First-principles data

Calculations on Ni$_3$PdIn$_2$ (I4mm, tetragonal) with PBEsol yield a D$_{calc}$ of 9.478 g/cc, an average nearest-neighbor distance ⟨d$_{NN}$⟩ of 2.540 angstrom, a cell parameter a of 3.795 angstrom, a length of lattice vector c of 12.46 angstrom and a mean Pd-site bond distance (CN = 9) of 2.643 angstrom.

Calculations on Ta$_3$VSe$_{16}$I$_2$ (F222, orthorhombic) with PBEsol yield a D$_{calc}$ of 6.238 g/cc, an average nearest-neighbor distance ⟨d$_{NN}$⟩ of 2.509 angstrom, a cell parameter a of 12.66 angstrom, a b of 13.31 angstrom, a length of lattice vector c of 13.34 angstrom and a mean V-site bond distance (CN = 8) of 2.565 angstrom.

With PBEsol, we obtain for Ag$_5$Ge$_2$ (R$\bar{3}$m, rhombohedral) a D$_{calc}$ of 9.115 g/cc, an average nearest-neighbor distance ⟨d$_{NN}$⟩ of 2.658 angstrom, a cell parameter a of 4.462 angstrom, a length of lattice vector c of 21.70 angstrom and a mean first-shell distance at the Ag site of 2.937 angstrom.

Calculations on ordered SnS$_{0.25}$Se$_{0.75}$ (Pm, monoclinic) with rev-vdW-DF2 yield a D$_{calc}$ of 5.804 g/cc, an average nearest-neighbor distance ⟨d$_{NN}$⟩ of 2.740 angstrom, a cell parameter a of 4.426 angstrom, a b of 4.158 angstrom, a length of lattice vector c of 11.57 angstrom and an angle β between the conventional lattice vectors a and c of 90.05 degrees.

Calculations on Sr$_2$LaNbO$_6$ (I4/m, tetragonal) with PBEsol yield a D$_{calc}$ of 5.595 g/cc, an average nearest-neighbor distance ⟨d$_{NN}$⟩ of 2.144 angstrom, a cell parameter a of 5.887 angstrom, a length of lattice vector c of 8.617 angstrom and a mean La-site bond distance (CN = 6) of 2.351 angstrom.

With PBEsol, we obtain for W2GeSiO8 (Cmm2) a D$_{calc}$ of 8.416 g/cc, an average nearest-neighbor distance ⟨d$_{NN}$⟩ of 1.850 angstrom, a cell parameter a of 6.188 angstrom, a b of 6.205 angstrom, a length of lattice vector c of 6.129 angstrom and a mean W-site bond distance (CN = 6) of 2.012 angstrom.

Experiment gives AlCl3 (D015, C2/m) a density of 2.44 g/cm³. Calculations on trigonal AlCl3 (aluminum chloride) (#150) with PBE yield a D$_{calc}$ of 2.491 g/cc, an average nearest-neighbor distance ⟨d$_{NN}$⟩ of 2.359 angstrom, a cell parameter a of 6.062 angstrom, a length of lattice vector c of 8.380 angstrom and a minimum distance from Al to any other atom of 2.353 angstrom.

Calculations on Al$_3$AsSb$_2$ (Cc, monoclinic) with r2SCAN yield a D$_{calc}$ of 4.072 g/cc, an average nearest-neighbor distance ⟨d$_{NN}$⟩ of 2.539 angstrom, a cell parameter a of 7.360 angstrom, a b of 12.76 angstrom, a length of lattice vector c of 7.352 angstrom and an angle β between the conventional lattice vectors a and c of 109.3 degrees.

Calculations on W$_2$SO$_9$ (P4/mmm, tetragonal) with PBE yield a D$_{calc}$ of 5.759 g/cc, an average nearest-neighbor distance ⟨d$_{NN}$⟩ of 1.829 angstrom, a cell parameter a of 3.786 angstrom, a length of lattice vector c of 10.94 angstrom and a mean S-site bond distance (CN = 6) of 1.806 angstrom.

Calculations on AgLiTcCl$_6$ (R3, rhombohedral) with rVV10 yield a D$_{calc}$ of 3.557 g/cc, an average nearest-neighbor distance ⟨d$_{NN}$⟩ of 2.416 angstrom, a cell parameter a of 6.294 angstrom, a length of lattice vector c of 17.37 angstrom and a mean Li-site bond distance (CN = 3) of 2.503 angstrom.

With PBE, we obtain for AuCdSn$_2$ (P$\bar{6}$m2, hexagonal) (ordered, space group P$\bar{6}$m2, 25% unlike pairs) a D$_{calc}$ of 8.785 g/cc, an average nearest-neighbor distance ⟨d$_{NN}$⟩ of 2.915 angstrom, a cell parameter a of 4.509 angstrom and a length of lattice vector c of 23.48 angstrom.

With PBE, we obtain for MgZrO$_3$ (magnesium zirconate) (R3c, rhombohedral) a D$_{calc}$ of 4.618 g/cc, an average nearest-neighbor distance ⟨d$_{NN}$⟩ of 2.051 angstrom, a cell parameter a of 5.325 angstrom, a length of lattice vector c of 14.37 angstrom and a mean Zr-site bond distance (CN = 6) of 2.129 angstrom.

With PBE, we obtain for WCrO$_6$ (Cmm2, orthorhombic) a D$_{calc}$ of 5.055 g/cc, an average nearest-neighbor distance ⟨d$_{NN}$⟩ of 1.718 angstrom, a cell parameter a of 10.65 angstrom, a b of 10.75 angstrom, a length of lattice vector c of 3.806 angstrom and a mean Cr-site bond distance (CN = 3) of 1.636 angstrom.

Calculations on MgTiAgTl (F-43m) with PBE yield a D$_{calc}$ of 8.111 g/cc, an average nearest-neighbor distance ⟨d$_{NN}$⟩ of 2.946 angstrom, a cell parameter a of 6.803 angstrom and a mean Ti-site bond distance (CN = 8) of 2.946 angstrom.

With PBE, we obtain for RuCoIr$_2$Si$_8$ (P2/m, monoclinic) a D$_{calc}$ of 7.184 g/cc, an average nearest-neighbor distance ⟨d$_{NN}$⟩ of 2.369 angstrom, a cell parameter a of 6.975 angstrom, a b of 3.885 angstrom, a length of lattice vector c of 7.017 angstrom and an angle β between the conventional lattice vectors a and c of 110.8 degrees.

Calculations on Hf$_3$GeO$_8$ (P4/mmm, tetragonal) with PBE yield a D$_{calc}$ of 9.504 g/cc, an average nearest-neighbor distance ⟨d$_{NN}$⟩ of 2.179 angstrom, a cell parameter a of 3.569 angstrom, a length of lattice vector c of 10.10 angstrom and a mean Ge-site bond distance (CN = 8) of 2.156 angstrom.

Calculations on ordered Mg$_{0.5}$Hg$_{0.5}$Se$_{0.25}$Te$_{0.75}$ (Cm, monoclinic) with PBE yield a D$_{calc}$ of 5.607 g/cc, an average nearest-neighbor distance ⟨d$_{NN}$⟩ of 2.756 angstrom, a cell parameter a of 16.86 angstrom, a b of 4.576 angstrom, a length of lattice vector c of 7.932 angstrom and an angle β between the conventional lattice vectors a and c of 118.1 degrees.

When NiTe (P63/mmc) is measured, the density is 8.47 g/cm³ (imgreite, calculated from X-ray cell) and a = 3.97, c = 5.36 Å (NiAs type). With r2SCAN, we obtain for NiAs-type nickel(II) telluride (P6$_3$/mmc, hexagonal) a D$_{calc}$ of 8.475 g/cc, an average nearest-neighbor distance ⟨d$_{NN}$⟩ of 2.652 angstrom, a cell parameter a of 3.990 angstrom, a length of lattice vector c of 5.295 angstrom and a mean Te-site bond distance (CN = 6) of 2.657 angstrom.

Experimentally, GeO2 (P42/mnm) has a density of 6.279 g/cm³ (rutile structure, 298 K) and a = 4.39, c = 2.86 Å (rutile). Calculations on argutite (germanium dioxide) with PBEsol yield a D$_{calc}$ of 6.157 g/cc, an average nearest-neighbor distance ⟨d$_{NN}$⟩ of 1.883 angstrom, a cell parameter a of 4.424 angstrom, a length of lattice vector c of 2.883 angstrom and a mean Ge-site bond distance (CN = 6) of 1.894 angstrom.

Calculations on HfMoN2 (Pmmn) with PBEsol yield a D$_{calc}$ of 11.94 g/cc, an average nearest-neighbor distance ⟨d$_{NN}$⟩ of 2.177 angstrom, a cell parameter a of 2.981 angstrom, a b of 5.522 angstrom, a length of lattice vector c of 5.110 angstrom and a mean Mo-site bond distance (CN = 6) of 2.163 angstrom.

Calculations on CdBeSeTe (P3m1, trigonal) with PBEsol yield a D$_{calc}$ of 5.476 g/cc, an average nearest-neighbor distance ⟨d$_{NN}$⟩ of 2.456 angstrom, a cell parameter a of 4.060 angstrom, a length of lattice vector c of 6.968 angstrom and a mean Be-site bond distance (CN = 4) of 2.416 angstrom.

In experiments on KZn13 (Fm-3c), a = 12.36 Å (X-ray powder diffraction). Calculations on KZn13 (Fm-3c) with PBEsol yield a D$_{calc}$ of 6.649 g/cc, an average nearest-neighbor distance ⟨d$_{NN}$⟩ of 2.617 angstrom, a cell parameter a of 12.11 angstrom and a mean K-site bond distance (CN = 24) of 3.521 angstrom.

With PBEsol, we obtain for Sn$_2$TiN$_2$O (I4/mmm, tetragonal) a D$_{calc}$ of 6.874 g/cc, an average nearest-neighbor distance ⟨d$_{NN}$⟩ of 2.123 angstrom, a cell parameter a of 3.016 angstrom, a length of lattice vector c of 17.49 angstrom and a mean Sn-site bond distance (CN = 6) of 2.525 angstrom.

Measurements on CuInS2 (chalcopyrite, I-42d) find a density of 4.75 g/cm³. Calculations on CuInS$_2$ (copper indium sulfide) (P6$_3$/mmc, hexagonal) with PBEsol yield a D$_{calc}$ of 4.482 g/cc, an average nearest-neighbor distance ⟨d$_{NN}$⟩ of 2.235 angstrom, a cell parameter a of 3.859 angstrom, a length of lattice vector c of 13.93 angstrom and a mean In-site bond distance (CN = 6) of 2.618 angstrom.